Y$_2$IrPd$_3$Ga$_4$ (space group #115); r²SCAN; reflectance at a wavelength of 450 nm 50 %; reflectance at a wavelength of 550 nm 55 %; reflectance at a wavelength of 633 nm 61 %; reflectance at a wavelength of 650 nm 62 %
BaRh3Ge6 (space group Cmcm); r²SCAN; reflectance at a wavelength of 450 nm 46 %; reflectance at a wavelength of 550 nm 45 %; reflectance at a wavelength of 633 nm 45 %; reflectance at a wavelength of 650 nm 45 %
Y$_4$SnTe$_2$S (space group #74); r²SCAN+rVV10; reflectance at a wavelength of 450 nm 32 %; reflectance at a wavelength of 550 nm 33 %; reflectance at a wavelength of 633 nm 34 %; reflectance at a wavelength of 650 nm 34 %
CaCu$_3$P$_2$ (space group #12); r²SCAN; reflectance at a wavelength of 450 nm 42 %; reflectance at a wavelength of 550 nm 43 %; reflectance at a wavelength of 633 nm 41 %; reflectance at a wavelength of 650 nm 41 %
FeCoGe4 (space group Cmmm, no. 65); r²SCAN; reflectance at a wavelength of 450 nm 50 %; reflectance at a wavelength of 550 nm 47 %; reflectance at a wavelength of 633 nm 45 %; reflectance at a wavelength of 650 nm 45 %
ScAl5 (space group Cmmm); r²SCAN; reflectance at a wavelength of 450 nm 71 %; reflectance at a wavelength of 550 nm 71 %; reflectance at a wavelength of 633 nm 72 %; reflectance at a wavelength of 650 nm 72 %
Pd5Ag2Sn (space group I4/mmm); r²SCAN; reflectance at a wavelength of 450 nm 57 %; reflectance at a wavelength of 550 nm 63 %; reflectance at a wavelength of 633 nm 65 %; reflectance at a wavelength of 650 nm 65 %
La$_2$Ni$_4$AlGe$_3$ (space group #115); r²SCAN; reflectance at a wavelength of 450 nm 41 %; reflectance at a wavelength of 550 nm 46 %; reflectance at a wavelength of 633 nm 50 %; reflectance at a wavelength of 650 nm 51 %
BaLa5In6 (space group P2/m); r²SCAN; reflectance at a wavelength of 450 nm 56 %; reflectance at a wavelength of 550 nm 60 %; reflectance at a wavelength of 633 nm 60 %; reflectance at a wavelength of 650 nm 59 %
Ca$_2$Ga$_2$Al (space group #12); r²SCAN; reflectance at a wavelength of 450 nm 57 %; reflectance at a wavelength of 550 nm 54 %; reflectance at a wavelength of 633 nm 54 %; reflectance at a wavelength of 650 nm 55 %
BaAuZn2Al (space group Imm2); r²SCAN; reflectance at a wavelength of 450 nm 58 %; reflectance at a wavelength of 550 nm 64 %; reflectance at a wavelength of 633 nm 63 %; reflectance at a wavelength of 650 nm 64 %
MnCuGaAl (space group #47); r²SCAN; reflectance at a wavelength of 450 nm 46 %; reflectance at a wavelength of 550 nm 52 %; reflectance at a wavelength of 633 nm 51 %; reflectance at a wavelength of 650 nm 52 %
La$_2$MgPd$_4$Si$_3$ (space group #115); r²SCAN; reflectance at a wavelength of 450 nm 44 %; reflectance at a wavelength of 550 nm 46 %; reflectance at a wavelength of 633 nm 50 %; reflectance at a wavelength of 650 nm 50 %
Sr3In11 (space group Immm); r²SCAN; reflectance at a wavelength of 450 nm 68 %; reflectance at a wavelength of 550 nm 67 %; reflectance at a wavelength of 633 nm 64 %; reflectance at a wavelength of 650 nm 64 %
Y$_2$Mg$_2$Cu (space group #72); r²SCAN; reflectance at a wavelength of 450 nm 60 %; reflectance at a wavelength of 550 nm 64 %; reflectance at a wavelength of 633 nm 64 %; reflectance at a wavelength of 650 nm 64 %
YIn$_2$Sn (space group #119); r²SCAN; reflectance at a wavelength of 450 nm 71 %; reflectance at a wavelength of 550 nm 72 %; reflectance at a wavelength of 633 nm 69 %; reflectance at a wavelength of 650 nm 67 %